Simulation summary

[MACE-MPA-0+D3(BJ) (machine-learned potential)] ZrHf2SSe5 in P3m1, no. 156, under biaxial strain of -0.8% in the (0001) plane (remark: without LO-TO splitting): highest-frequency Γ mode without LO–TO splitting = 309 cm-1
[DFT (LDA)] MgSn2Cd3O6 in P4mm, no. 99, at 1.5 GPa (remark: doubtful): density of states N(E) averaged over approximately E_F ± 0.4 eV = 0.075 states/eV per atom
[DFT (LDA)] tungsten (W) in Im-3m, no. 229: density of states N(E) averaged over approximately E_F ± 0.2 eV = 0.454 states/eV per atom, mean Fermi velocity ⟨v_F⟩ = 8.464 10⁵ m/s
[DFT-PBEsol] GaInSe2 in P4/mmm, no. 123, under biaxial strain of +4.5% in the (001) plane: lowest q = 0 optical phonon frequency ν_opt (minus sign if imaginary) = -34.68 cm-1